Computed values

DFT (r2SCAN) gives the (010) facet of Sr2PtSn2 in C2/m, No. 12 (outermost layer Sr2PtSn2, subsurface Sr2PtSn2) a tensile surface stress averaged over directions of 0.4 N/m.
DFT (r2SCAN) gives the (001) surface of U2Mo3Si4 in P21/c (ending in half a plane of Mo over U) a tensile surface stress averaged over directions of 2.3 N/m.
DFT (r2SCAN) predicts that the (111) surface of WMo2 in Fmmm (ending in Mo over W) has a tensile surface stress averaged over directions of 2.7 N/m.
DFT (r2SCAN) predicts that the (001) facet of MgFeIr4Ga2 in P4/mmm, No. 123 (outermost layer a half-occupied layer of MgGa, subsurface 2 Ir) has a tensile surface stress averaged over directions of 3.3 N/m.
DFT (r2SCAN) predicts that the (011) surface of LiB13C2 in Imma (ending in Li over 2 B) has a tensile surface stress averaged over directions of -1.5 N/m.
DFT (r2SCAN) gives the (110) surface of rock-salt ScSe in Fm-3m (ending in ScSe over ScSe) a tensile surface stress averaged over directions of 1.3 N/m.
DFT (r2SCAN) predicts that the (013) facet of Fe7Co in Immm, No. 71 (outermost layer a half-occupied layer of Fe, subsurface Fe, Fe, Fe and Co) has a tensile surface stress averaged over directions of 2.2 N/m.
DFT (r2SCAN) predicts that the (001) facet of Er5Au2Sb in I4/mcm, No. 140 (outermost layer a half-occupied layer of Sb, subsurface 2 Er) has a tensile surface stress averaged over directions of 0.1 N/m.
DFT (r2SCAN) predicts that the (101) facet of Y2Ni2Ga in Immm, No. 71 (outermost layer a half-occupied layer of Ga, subsurface Y) has a tensile surface stress averaged over directions of 1.5 N/m.
DFT (r2SCAN) gives the (011) facet of KCuZrSe3 in Cmcm, No. 63 (outermost layer Cu, subsurface 2 Se) a tensile surface stress averaged over directions of 0.3 N/m.
DFT (r2SCAN) predicts that the (001) facet of Ba2Ir3O10 in C2/m, No. 12 (outermost layer a half-occupied layer of O, subsurface IrO2) has a tensile surface stress averaged over directions of 0.7 N/m.
r²SCAN+rVV10 gives the (010) facet of AgMnInTe3 in Cm, No. 8 (outermost layer AgMnInTe3, subsurface AgMnInTe3) a tensile surface stress averaged over directions of 0.4 N/m.
r²SCAN+rVV10 predicts that the (110) facet of copper fluoroborate in C2/m, No. 12 (outermost layer F, subsurface F and B) has a tensile surface stress averaged over directions of 0.2 N/m.
DFT (r2SCAN) predicts that the (001) surface of Ba3Te4O11 in P-1 (ending in O (out of BaO3) over Te, BaO2 (out of BaO3) and O) has a tensile surface stress averaged over directions of 0.2 N/m.
DFT (r2SCAN) predicts that the (110) facet of BC8 silicon (outermost layer Si, subsurface 2 Si) has a tensile surface stress averaged over directions of 2.2 N/m.
DFT (r2SCAN) predicts that the (101) surface of Sc2Zr3C4 in C2/m (ending in Sc2Zr3C4 over Sc2Zr3C4) has a tensile surface stress averaged over directions of 2.2 N/m.
DFT (r2SCAN) gives the (100) facet of ScCr6Ge6 in Amm2, No. 38 (outermost layer a half-occupied layer of Ge, subsurface Ge) a tensile surface stress averaged over directions of 0.7 N/m.
DFT (r2SCAN) predicts that the (100) facet of YCuO3 in Pnma, No. 62 (outermost layer 2 O, subsurface Y) has a tensile surface stress averaged over directions of -0.4 N/m.
DFT (r2SCAN) predicts that the (100) surface of CaTiN2 in Pmmn (ending in CaTiN2 over CaTiN2) has a tensile surface stress averaged over directions of 2.2 N/m.
r²SCAN+rVV10 gives the (0001) facet of YbMg2Sb2 in P-3m1, No. 164 (outermost layer Mg, subsurface Sb) a tensile surface stress averaged over directions of 0.2 N/m.
DFT (r2SCAN) predicts that the (001) facet of LaMg4Rh in Pmma, No. 51 (outermost layer La, subsurface 2 Mg) has a tensile surface stress averaged over directions of 1.7 N/m.
DFT (r2SCAN) predicts that the (111) facet of Y3InN in Pm-3m, No. 221 (outermost layer a half-occupied layer of N, subsurface Y3In) has a tensile surface stress averaged over directions of 0.3 N/m.
DFT (r2SCAN) gives the (10-10) surface of Ba7Al13 in P-3m1 (ending in half a plane of Al over Ba2Al3, 2 Al and Ba3Al) a tensile surface stress averaged over directions of 0.2 N/m.
DFT (r2SCAN) predicts that the (010) facet of Cu2CdSiSeS3 in Cm, No. 8 (outermost layer Cu, subsurface S) has a tensile surface stress averaged over directions of 0.0 N/m.
DFT (r2SCAN) gives the (01-12) surface of Sc4N3 in R-3m (ending in half a plane of Sc over half a plane of N, half a plane of Sc and N) a tensile surface stress averaged over directions of -1.4 N/m.
r²SCAN+rVV10 gives the (100) facet of La4GeSe3 in I4/mmm, No. 139 (outermost layer La4GeSe3, subsurface La4GeSe3) a tensile surface stress averaged over directions of 1.0 N/m.
DFT (r2SCAN) predicts that the (21-30) facet of TlMo3Se3 in P6_3/m, No. 176 (outermost layer Se, subsurface a half-occupied layer of Mo2Se4, Tl, 2 Mo, Se and 2 Mo) has a tensile surface stress averaged over directions of 0.1 N/m.
DFT (r2SCAN) predicts that the (10-10) facet of LaMgPd in P-62m, No. 189 (outermost layer La, subsurface Pd) has a tensile surface stress averaged over directions of 0.5 N/m.
DFT (r2SCAN) predicts that the (100) surface of YIrGe2 in Immm (ending in YIrGe2 over YIrGe2) has a tensile surface stress averaged over directions of 1.7 N/m.
DFT (r2SCAN) predicts that the (111) facet of ScAgInSn in Pmmm, No. 47 (outermost layer ScAgInSn, subsurface ScAgInSn) has a tensile surface stress averaged over directions of 1.6 N/m.
DFT (r2SCAN) gives the (101) facet of LuZrSb in I4/mmm, No. 139 (outermost layer a half-occupied layer of Zr, subsurface Lu) a tensile surface stress averaged over directions of 0.9 N/m.
r²SCAN+rVV10 gives the (100) surface of Hg2TeS in P-4m2 (ending in half a plane of HgTe over HgS) a tensile surface stress averaged over directions of 0.1 N/m.